Relaxed structures from a DFT study of Cu on In's site in InAlP2 (P-4m2)

They can include metastable forms and reference structures, such as a clean host or a free molecule. Learned potentials proposed many of the starting structures, and made any amorphous part.

A periodic cell (Al12CuIn11P24, charge -2), relaxed in HSE06 with forces of up to 0.11 eV/Å left:
48
Lattice="-4.0164 -8.0328 -5.6938 4.0164 -8.0328 5.6938 -8.0328 4.0164 5.6938" pbc="T T T"
Al -2.081 -10.052 -2.892
Al -5.952 -6.02 -2.899
Al -2.082 -6.014 -2.895
P -1.985 -12.058 -1.558
P -6.03 -8.033 -1.566
P -2.01 -8.033 -1.571
P -6.033 -4.02 -1.551
P -1.993 -4.006 -1.56
In -8.123 -4.018 -0.07
In -3.989 -12.068 -0.001
In -4.018 -8.04 -0.015
In -0.016 -8.034 0
Cu -12.042 -4.017 0.001
In -4.008 -4 -0.016
In 0.003 -12.134 0.054
In -0.007 -3.929 0.052
P -0.001 -14.222 1.444
P -0.001 -1.843 1.447
P 0.009 -10.05 1.544
P -4.021 -10.044 1.549
P -8.052 -6.011 1.538
P -4.019 -6.023 1.542
P 0.008 -6.014 1.541
P -8.049 -2.028 1.541
P -4.007 -1.995 1.545
Al -1.999 -10.042 2.845
Al -6.042 -6.036 2.84
Al -1.996 -6.032 2.845
Al -6.03 -1.995 2.832
Al -1.937 -2.007 2.795
Al -6.031 -10.113 2.892
Al 2.009 -9.97 2.897
Al 2.009 -6.094 2.897
P -6.036 -8.046 4.14
P -6.029 -4.015 4.137
P -2 -4.015 4.14
P -6.045 0.012 4.139
P -6.199 -12.055 4.234
P -1.997 -8.034 4.157
P 2.183 -8.031 4.244
In 0.1 -8.026 5.645
In -4.021 -8.037 5.699
In -4.01 -4.015 5.699
In -4.024 0.002 5.685
P -4.016 -6.026 7.248
P 0.011 -6.04 7.247
P -4.018 -2.004 7.246
Al -2.001 -5.958 8.576

A periodic cell (Al12CuIn11P24, charge -1, net moment 1 μB), relaxed in HSE06:
48
Lattice="-4.0164 -8.0328 -5.6938 4.0164 -8.0328 5.6938 -8.0328 4.0164 5.6938" pbc="T T T"
Al -2.033 -10.013 -2.873
Al -6 -6.05 -2.884
P -2.01 -12.047 -1.575
P -6.032 -4.036 -1.571
P -2.02 -4.015 -1.568
P -6.037 -8.025 -1.53
P -2.01 -8.028 -1.534
In -8.101 -4.017 -0.065
In 0.001 -12.154 0.002
In -4.002 -12.057 -0.003
In -4.023 -8.041 0.013
In 0.003 -8.026 0.006
In -4.029 -4 -0.009
In -0.007 -3.906 0
P 0.007 -14.255 1.487
P 0.014 -10.075 1.531
P -8.037 -6.005 1.536
P -4.021 -6.016 1.544
P 0.009 -5.981 1.54
P -8.032 -2.017 1.525
P -4.021 -1.991 1.544
P -0.008 -1.809 1.492
P -4.02 -10.055 1.556
Al -1.997 -10.052 2.837
Al -6.035 -6.028 2.847
Al -2.002 -6.024 2.841
Al -10.058 -2.025 2.817
Al -6.034 -1.995 2.841
Al -1.988 -1.972 2.823
Al -6.032 -10.101 2.877
Al 2.017 -9.992 2.874
Al 2.019 -6.075 2.877
P -6.023 -8.049 4.136
P -1.982 -8.037 4.136
P -6.02 -4.011 4.143
P -1.989 -3.999 4.118
P -6.034 0.025 4.133
P -6.17 -12.046 4.226
P 2.147 -8.035 4.222
In -4.003 -8.027 5.686
In 0.077 -8.025 5.653
In -3.998 -4.009 5.683
In -4.036 0.006 5.703
P -4.015 -6.017 7.231
P -0.006 -6.029 7.237
P -4.016 -2.009 7.238
Al -2.012 -5.958 8.562
Cu -4.022 -4.022 11.378

A periodic cell (Al12CuIn11P24, charge +2, net moment 2 μB), relaxed in HSE06:
48
Lattice="-4.0164 -8.0328 -5.6938 4.0164 -8.0328 5.6938 -8.0328 4.0164 5.6938" pbc="T T T"
P -4.044 -9.08 -3.851
P -4.031 -6.889 -3.872
Al -1.967 -9.866 -2.786
Al -6.114 -6.128 -2.784
P -2.083 -11.997 -1.631
P -6.058 -4.065 -1.576
P -2.113 -4.077 -1.649
P -6.136 -8.012 -1.373
P -1.931 -8.012 -1.34
In -8.127 -4.036 -0.054
In -4.019 -12.034 0.02
In -4.063 -4.036 0.006
In -4.045 -8.031 0.063
P -8.031 -2.041 1.51
P -4.008 -2.001 1.506
P -4.02 -10.056 1.573
P 0.024 -10.117 1.61
P -8.062 -5.97 1.579
P -4.012 -6.01 1.565
P 0.029 -5.981 1.609
Al -6.054 -10.079 2.816
Al -6.018 -5.997 2.835
Al -6.013 -2.036 2.8
Al -2.028 -10.068 2.863
Al -2.018 -5.999 2.862
Al -9.981 -2.157 2.865
Al -2.105 -1.871 2.912
P -6.173 -12.082 4.101
P -5.957 -8.056 4.092
P 2.156 -8.062 4.106
P -1.936 -8.037 4.116
P -6.013 -4.009 4.148
P -1.951 -3.952 4.09
P -6 0.005 4.088
In -8.03 -7.711 5.396
In -8.074 -0.38 5.377
In -3.971 -3.999 5.632
In -3.954 -8.062 5.669
In 0.105 -8.038 5.651
In -7.929 -4.032 5.807
In -4.126 0.03 5.802
P -3.993 -6.035 7.147
P 0.004 -6.043 7.207
P -4.017 -2.024 7.214
Al -5.934 -6.045 8.498
Al -2.034 -6.021 8.471
Al -5.953 -2.018 8.535
Cu -4.016 -3.984 11.134

A periodic cell (Al12CuIn11P24, charge +4), relaxed in HSE06 with forces of up to 0.16 eV/Å left:
48
Lattice="-4.0164 -8.0328 -5.6938 4.0164 -8.0328 5.6938 -8.0328 4.0164 5.6938" pbc="T T T"
Al -6.259 -6.163 -2.848
P -2.069 -11.891 -1.566
P -6.074 -4.124 -1.602
P -6.021 -8.094 -1.534
P -1.991 -8.039 -1.459
P -2.03 -4.104 -1.454
In -8.036 -8.015 -0.018
In -4.044 -8.013 0.037
Cu -11.781 -4.234 0.012
In -8.106 -4.055 -0.031
In -4.127 -4.092 0.038
P -0.775 -14.307 0.853
P -0.016 -10.116 1.541
P -3.975 -10.041 1.547
P -3.973 -2.069 1.547
P -7.928 -2.006 1.469
P -8.025 -6.036 1.552
P -3.97 -6.049 1.591
P 0.092 -6.014 1.626
P -0.019 -1.833 1.566
Al -5.962 -10.027 2.803
Al -5.99 -6.01 2.833
Al -10.012 -5.895 2.811
Al -5.966 -2.022 2.843
Al -2.015 -10.119 2.864
Al -1.949 -6.045 2.877
Al -1.999 -2.054 2.888
Al -9.505 -2.065 3.159
P -6.224 -12.031 4.131
P -1.874 -8.089 4.11
P -5.951 -8.041 4.114
P -6.035 -4.013 4.132
P -2.005 -4.048 4.152
P -6.038 -0.007 4.152
P 2.307 -7.227 4.888
In -7.998 -7.993 5.519
In -3.911 -8.018 5.613
In -4.036 -3.974 5.64
In -7.954 -4.011 5.746
In -0.043 -3.991 5.709
In -0.012 -8.069 5.818
In -7.968 0.06 5.768
P -4.046 -6.008 7.174
P -3.947 -2.007 7.237
P -0.184 -5.995 7.259
Al -6.012 -6.572 8.213
Al -5.885 -1.795 8.538
Al -2.147 -6.044 8.564

A periodic cell (Al12CuIn11P24, charge +3, net moment 1 μB), relaxed in HSE06:
48
Lattice="-4.0164 -8.0328 -5.6938 4.0164 -8.0328 5.6938 -8.0328 4.0164 5.6938" pbc="T T T"
P -4.048 -9.065 -3.778
P -4.042 -6.959 -3.781
Al -6.186 -6.12 -2.792
P -2.115 -4.085 -1.668
P -2.081 -11.982 -1.63
P -6.054 -4.07 -1.596
P -6.117 -8.025 -1.384
P -1.951 -8.011 -1.348
In -8.12 -4.038 -0.07
In -4.024 -12.016 0.015
In -4.062 -4.053 -0.01
In -4.048 -8.037 0.091
P -8.009 -2.044 1.483
P -4.029 -2.006 1.474
P -4.033 -10.063 1.591
P 0.025 -10.09 1.626
P -8.03 -5.973 1.553
P -4.001 -6.006 1.561
P 0.038 -5.969 1.625
Al -6.068 -10.068 2.826
Al -5.999 -5.992 2.832
Al -9.924 -2.149 2.849
Al -6.01 -2.039 2.798
Al -2.034 -10.061 2.861
Al -2.016 -6.003 2.861
Al -9.941 -5.864 2.898
Al -2.167 -1.904 2.906
P -6.197 -12.089 4.123
P 2.182 -8.054 4.137
P -5.955 -8.044 4.092
P -1.94 -8.037 4.11
P -6.022 -4.006 4.145
P -1.953 -3.958 4.087
P -5.996 0.002 4.079
In -8.018 -7.632 5.38
In -8.067 -0.416 5.359
In 0.095 -8.036 5.641
In -3.98 -3.999 5.624
In -3.952 -8.051 5.665
In -7.936 -4.009 5.804
In -4.117 0.02 5.789
P -3.998 -6.028 7.141
P -0.031 -6.038 7.185
P -4.011 -2.029 7.21
Al -5.922 -6.036 8.498
Al -2.053 -6.023 8.468
Al -5.935 -2.005 8.538
Cu -4.005 -4.021 11.189

A periodic cell (Al12CuIn11P24, charge +1, net moment 1 μB), relaxed in DD-RSH-CAM:
48
Lattice="-4.0164 -8.0328 -5.6938 4.0164 -8.0328 5.6938 -8.0328 4.0164 5.6938" pbc="T T T"
P -4.019 -6.248 -4.129
Al -1.988 -9.99 -2.819
Al -6.053 -6.063 -2.823
Al -1.991 -6.064 -2.823
P -2.006 -12.054 -1.566
P -6.08 -4.037 -1.552
P -2.06 -4.012 -1.561
P -6.052 -8.027 -1.503
P -2 -8.028 -1.487
In -4.002 -12.05 0.005
In -4.033 -8.038 0.04
In -8.154 -4.023 -0.015
In -4.063 -4.019 0.018
P 0.029 -5.965 1.549
P -8.053 -2.014 1.537
P -4.019 -1.995 1.549
P -4.015 -10.062 1.572
P 0.015 -10.103 1.557
P -8.05 -6.014 1.56
P -4.009 -6.022 1.574
P -0.001 -1.783 1.562
Al -6.05 -10.066 2.83
Al -2.004 -10.065 2.85
Al -6.029 -6.025 2.844
Al -1.986 -6.009 2.844
Al -6.043 -2.005 2.83
Al -2.032 -1.955 2.865
P -6.218 -12.064 4.147
P -5.999 -8.058 4.118
P -1.924 -8.037 4.114
P 2.187 -8.041 4.149
P -6.019 -4.012 4.123
P -1.973 -3.994 4.117
P -6.046 0.02 4.111
In -8.049 0.113 5.647
In -8.006 -8.145 5.65
In -3.967 -8.053 5.658
In 0.111 -8.029 5.684
In -7.998 -4.02 5.702
In -4.002 -4.007 5.66
In -4.064 0.02 5.7
P -4.015 -6.036 7.186
P 0.001 -6.026 7.244
P -4.013 -2.001 7.21
Al -5.983 -6.033 8.517
Al -2.042 -6.012 8.505
Al -5.978 -2.013 8.525
Cu -4.022 -4.008 11.37

A periodic cell (Al12CuIn11P24, net moment 2 μB), relaxed in DD-RSH-CAM with forces of up to 0.17 eV/Å left:
48
Lattice="-4.0164 -8.0328 -5.6938 4.0164 -8.0328 5.6938 -8.0328 4.0164 5.6938" pbc="T T T"
Al -2.004 -10.023 -2.843
Al -6.027 -6.035 -2.843
Al -2.008 -6.036 -2.845
P -1.998 -12.052 -1.557
P -6.06 -4.023 -1.553
P -2.024 -4.015 -1.551
P -6.037 -8.027 -1.534
P -2.012 -8.031 -1.533
In -4.002 -12.054 0.006
In -4.027 -8.041 0.02
In -8.121 -4.017 -0.041
In -4.041 -4.013 0.005
P 0 -14.181 1.544
P -8.044 -2.015 1.542
P -4.011 -1.998 1.548
P -0.001 -1.889 1.549
P -4.021 -10.054 1.566
P 0.015 -10.071 1.55
P -8.042 -6.012 1.551
P -4.01 -6.024 1.556
P 0.017 -5.994 1.554
Al -2.005 -10.053 2.844
Al -6.028 -6.024 2.834
Al -1.999 -6.024 2.848
Al -6.032 -2.003 2.825
Al -6.04 -10.069 2.854
Al -2.011 -1.988 2.854
P -6.008 -8.039 4.126
P -1.969 -8.039 4.132
P -6.024 -4.012 4.125
P -1.993 -4.01 4.133
P -6.033 0.005 4.128
P -6.157 -12.056 4.159
P 2.131 -8.039 4.169
In -8.013 -8.101 5.672
In -3.994 -8.037 5.685
In 0.077 -8.025 5.665
In -8.023 -4.016 5.687
In -4.013 -4.015 5.68
In -4.038 0.006 5.703
In -8.036 0.065 5.672
P -4.019 -6.025 7.225
P -4.02 -2.011 7.232
P -0.002 -6.025 7.252
Al -2.024 -6.004 8.538
Al -6.004 -6.011 8.55
Al -6 -2.031 8.555
Cu -4.015 -4.014 11.302

A periodic cell (Al12CuIn11P24, charge -2), relaxed in DD-RSH-CAM:
48
Lattice="-4.0164 -8.0328 -5.6938 4.0164 -8.0328 5.6938 -8.0328 4.0164 5.6938" pbc="T T T"
Al -2.075 -10.051 -2.884
Al -5.955 -6.019 -2.898
Al -2.072 -6.013 -2.885
P -1.992 -12.059 -1.568
P -6.026 -8.026 -1.563
P -2.012 -8.032 -1.568
P -6.042 -4.022 -1.559
P -2.001 -4.008 -1.561
In -8.122 -4.016 -0.062
In -0.004 -12.134 0.047
In -4.018 -8.041 -0.008
In -0.015 -8.032 0.001
Cu -12.04 -4.017 0.002
In -4.018 -3.997 -0.014
In -0.008 -3.93 0.046
P 0.008 -14.197 1.476
P 0.013 -10.052 1.545
P -8.051 -6.013 1.543
P -4.021 -6.019 1.548
P 0.004 -6.011 1.546
P -8.047 -2.019 1.544
P 0.002 -1.869 1.478
P -4.021 -10.05 1.555
P -4.006 -1.996 1.557
Al -1.997 -10.046 2.84
Al -6.042 -6.037 2.841
Al -2 -6.034 2.847
Al -6.031 -1.996 2.834
Al -1.939 -2.002 2.804
Al -6.033 -10.109 2.88
Al 2.008 -9.977 2.893
Al 2.004 -6.09 2.89
P -6.035 -8.049 4.135
P -1.987 -8.039 4.148
P -6.026 -4.016 4.133
P -2.001 -4.013 4.129
P -6.041 0.012 4.134
P -6.172 -12.052 4.202
P 2.16 -8.033 4.212
In 0.101 -8.027 5.65
In -4.015 -8.033 5.693
In -4.007 -4.02 5.696
In 0.022 -4.037 5.69
In -4.022 0.002 5.686
P -4.025 -2.008 7.244
P -4.018 -6.026 7.251
P 0.009 -6.037 7.253
Al -2 -5.963 8.57

A periodic cell (Al12CuIn11P24, charge -1, net moment 1 μB), relaxed in DD-RSH-CAM:
48
Lattice="-4.0164 -8.0328 -5.6938 4.0164 -8.0328 5.6938 -8.0328 4.0164 5.6938" pbc="T T T"
Cu -4.015 -8.034 -5.668
Al -2.045 -10.034 -2.871
Al -5.988 -6.029 -2.878
Al -2.035 -6.023 -2.87
P -1.999 -12.055 -1.574
P -6.032 -8.031 -1.561
P -2.003 -8.029 -1.559
P -6.025 -4.021 -1.564
P -2.006 -4.009 -1.57
In -8.085 -4.013 -0.05
In -3.998 -12.058 -0.004
In 0.003 -12.125 0.018
In -4.019 -8.028 -0.008
In -0.003 -8.033 0.01
In -4.013 -4.006 -0.009
In -0.012 -3.935 0.027
P 0.01 -14.184 1.501
P 0.004 -10.071 1.539
P -4.016 -10.037 1.547
P -8.046 -6.006 1.544
P 0.01 -5.997 1.541
P -8.037 -2.019 1.543
P -4.02 -1.997 1.548
P -0.015 -1.874 1.507
P -4.018 -6.019 1.555
Al -2 -10.043 2.839
Al -6.038 -6.024 2.843
Al -1.995 -6.025 2.841
Al -6.031 -1.994 2.841
Al -1.986 -2.002 2.823
Al -6.024 -10.073 2.86
Al 2.008 -10.007 2.857
Al 2.014 -6.068 2.866
P -6.027 -8.038 4.128
P -1.998 -8.033 4.138
P -6.03 -4.009 4.134
P -2.001 -4.013 4.133
P -6.042 0.018 4.134
P -6.129 -12.036 4.183
P 2.113 -8.044 4.185
In -4.015 -8.034 5.689
In 0.061 -8.03 5.657
In -4.013 -4.012 5.691
In -4.028 0.01 5.689
P -4.011 -6.024 7.242
P 0.004 -6.036 7.244
P -4.015 -2 7.241
Al -2.005 -5.978 8.557

A periodic cell (Al12CuIn11P24, charge +2, net moment 2 μB), relaxed in DD-RSH-CAM with forces of up to 0.12 eV/Å left:
48
Lattice="-4.0164 -8.0328 -5.6938 4.0164 -8.0328 5.6938 -8.0328 4.0164 5.6938" pbc="T T T"
P -4.047 -9.093 -3.775
P -4.028 -6.92 -3.815
Al -6.132 -6.131 -2.779
P -2.112 -4.076 -1.663
P -2.095 -11.999 -1.638
P -6.021 -4.067 -1.599
P -6.15 -8.015 -1.365
P -1.923 -8.009 -1.339
In -8.09 -4.034 -0.084
In -4.024 -12.034 0.025
In -4.05 -4.034 0.007
In -8.148 -8.011 0.137
In -4.044 -8.022 0.058
P -8.018 -2.049 1.509
P -4.021 -1.992 1.511
P 0.02 -10.115 1.609
P -4.016 -10.043 1.564
P -8.053 -5.955 1.58
P -4.022 -6.008 1.573
P 0.016 -5.963 1.615
Al -6.033 -10.085 2.814
Al -6.022 -5.999 2.842
Al -6.015 -2.03 2.808
Al -2.031 -10.063 2.854
Al -2.032 -6.003 2.861
Al -9.976 -5.856 2.92
Al -9.951 -2.157 2.868
Al -2.137 -1.879 2.929
P -6.108 -12.08 4.082
P -5.954 -8.061 4.087
P 2.09 -8.062 4.085
P -1.971 -8.038 4.109
P -6.013 -4.007 4.144
P -1.951 -3.957 4.084
P -5.983 0.015 4.087
In -8.033 -7.699 5.384
In -8.067 -0.369 5.371
In 0.071 -8.042 5.628
In -3.972 -3.999 5.635
In -3.968 -8.053 5.684
In -7.921 -4.02 5.812
P 0.008 -6.057 7.199
P -3.988 -6.022 7.169
P -4.019 -2.039 7.242
Al -5.945 -6.039 8.493
Al -2.01 -6.012 8.469
Al -5.973 -2.024 8.537
Cu -4.011 -4.003 11.032

A periodic cell (Al12CuIn11P24, charge +4), relaxed in DD-RSH-CAM with forces of up to 0.22 eV/Å left:
48
Lattice="-4.0164 -8.0328 -5.6938 4.0164 -8.0328 5.6938 -8.0328 4.0164 5.6938" pbc="T T T"
Al -6.263 -6.167 -2.853
P -2.065 -11.885 -1.565
P -6.076 -4.131 -1.608
P -6.025 -8.097 -1.543
P -1.991 -8.034 -1.465
P -2.031 -4.106 -1.454
In -4.047 -8.012 0.032
Cu -11.768 -4.245 0.025
In -8.122 -4.056 -0.042
In -4.131 -4.099 0.037
P -0.785 -14.286 0.856
P -7.928 -2.007 1.468
P -0.016 -10.11 1.554
P -3.975 -10.041 1.551
P -3.963 -6.054 1.601
P -8.022 -6.033 1.558
P 0.1 -6.017 1.639
P -3.971 -2.077 1.553
P -0.016 -1.859 1.595
Al -5.963 -10.025 2.803
Al -5.987 -6.007 2.831
Al -10.008 -5.892 2.815
Al -5.967 -2.019 2.839
Al -2.018 -10.125 2.865
Al -1.942 -6.051 2.88
Al -2 -2.064 2.893
Al -9.51 -2.062 3.152
P -6.218 -12.027 4.104
P -1.87 -8.097 4.104
P -5.947 -8.035 4.104
P -6.04 -4.01 4.123
P -6.043 -0.004 4.139
P -2.01 -4.055 4.154
P 2.312 -7.207 4.89
In -7.987 -7.984 5.525
In -3.91 -8.015 5.613
In -4.045 -3.973 5.641
In -7.955 -4.008 5.748
In -0.042 -3.993 5.709
In -4.026 0.023 5.669
In -0.002 -8.08 5.811
In -7.968 0.056 5.772
P -4.053 -6.006 7.181
P -3.945 -1.999 7.238
P -0.188 -6.004 7.257
Al -6.014 -6.566 8.222
Al -5.878 -1.789 8.541
Al -2.15 -6.037 8.561

A periodic cell (Al12CuIn11P24, charge +4), relaxed in DD-RSH-CAM with forces of up to 0.11 eV/Å left:
48
Lattice="-4.0164 -8.0328 -5.6938 4.0164 -8.0328 5.6938 -8.0328 4.0164 5.6938" pbc="T T T"
Al -6.247 -6.158 -2.867
P -2.059 -11.851 -1.575
P -6.022 -4.133 -1.623
P -6.018 -8.09 -1.547
P -1.986 -8.048 -1.494
P -1.986 -4.098 -1.434
In -8.064 -4.085 -0.099
In -4.025 -8.006 0.009
In -4.095 -4.096 0.011
In 0.098 -4.014 0.141
P -0.842 -14.223 0.809
P -7.934 -2.039 1.469
P -0.005 -10.126 1.564
P -3.982 -10.027 1.557
P -8.023 -6.022 1.557
P -3.973 -6.049 1.605
P -3.993 -2.079 1.568
P -0.052 -1.905 1.559
P 0.096 -6.076 1.659
Al -5.976 -10.018 2.817
Al -5.999 -6.011 2.835
Al -10.065 -5.922 2.78
Al -5.981 -2.02 2.848
Al -2.011 -10.121 2.854
Al -1.95 -6.049 2.875
Al -2.01 -2.056 2.867
Al -9.515 -2.055 3.157
P -6.125 -11.995 4.121
P -1.894 -8.093 4.111
P -5.933 -8.026 4.107
P -6.039 -4.015 4.129
P -2.013 -4.046 4.149
P -6.053 -0.017 4.153
P 2.194 -7.139 4.934
In -7.989 -7.957 5.5
In -3.917 -8.024 5.631
In -4.038 -3.983 5.643
In -4.021 0.023 5.648
In -7.958 -4.036 5.748
In -0.036 -3.98 5.691
Cu -7.733 3.709 5.686
In -0.054 -8.074 5.826
P -4.025 -6.001 7.218
P -3.961 -1.991 7.242
P -0.195 -5.975 7.276
Al -6.002 -6.564 8.241
Al -2.109 -6.017 8.614
Al -5.899 -1.778 8.553

A periodic cell (Al12CuIn11P24, charge +3, net moment 1 μB), relaxed in DD-RSH-CAM with forces of up to 0.19 eV/Å left:
48
Lattice="-4.0164 -8.0328 -5.6938 4.0164 -8.0328 5.6938 -8.0328 4.0164 5.6938" pbc="T T T"
P -4.049 -9.059 -3.744
P -4.036 -6.96 -3.749
Al -6.187 -6.119 -2.793
P -2.119 -4.081 -1.677
P -2.083 -11.985 -1.639
P -6.054 -4.071 -1.602
P -6.121 -8.025 -1.383
P -1.948 -8.008 -1.342
In -8.127 -4.039 -0.078
In -4.021 -12.017 0.014
In -4.063 -4.053 -0.01
In -4.05 -8.035 0.093
P -8.006 -2.046 1.486
P -4.032 -2.005 1.48
P -4.031 -10.064 1.595
P 0.023 -10.098 1.633
P -8.029 -5.969 1.56
P -4.003 -6.005 1.571
P 0.036 -5.962 1.633
Al -6.066 -10.068 2.822
Al -6.002 -5.993 2.836
Al -6.012 -2.038 2.799
Al -2.034 -10.062 2.86
Al -2.017 -6.003 2.861
Al -9.936 -5.863 2.904
Al -9.915 -2.146 2.854
Al -2.172 -1.904 2.908
P -6.186 -12.089 4.098
P 2.172 -8.056 4.114
P -5.954 -8.048 4.085
P -1.938 -8.038 4.101
P -6.02 -4.006 4.14
P -1.951 -3.957 4.081
P -5.998 0.006 4.07
In -8.02 -7.649 5.385
In -8.07 -0.402 5.363
In 0.1 -8.039 5.631
In -3.979 -3.999 5.623
In -3.951 -8.055 5.662
In -7.931 -4.009 5.811
In -4.127 0.023 5.792
P -3.996 -6.032 7.142
P -0.027 -6.042 7.184
P -4.012 -2.027 7.215
Al -5.923 -6.037 8.492
Al -2.049 -6.023 8.46
Al -5.937 -2.006 8.535
Cu -4.004 -4.019 11.181
